DFT results

alpha-Al2O3 (R-3c, rhombohedral), N_O–Cu_i pair, +1 charge state, S = 1/2, symmetry close to C1
functional: DD-PBE0 on HSE06 geometries
combined contribution of all aluminum atoms to the net spin magnetisation: 0.01 electrons
combined contribution of all copper atoms to the net spin magnetisation: 0.67 electrons
combined contribution of all nitrogen atoms to the net spin magnetisation: 0.14 electrons
combined contribution of all oxygen atoms to the net spin magnetisation: 0.18 electrons

2H-AlN, Ge_Al–Si_Al pair, q = -1, S = 1/2, approximate Cs symmetry
functional: hybrid DFT (HSE06)
remark: this charge is never the stable one
combined contribution of all aluminum atoms to the net spin magnetisation: 0.22 electrons
combined contribution of all germanium atoms to the net spin magnetisation: 0.44 electrons
combined contribution of all nitrogen atoms to the net spin magnetisation: 0.33 electrons
combined contribution of all silicon atoms to the net spin magnetisation: 0.01 electrons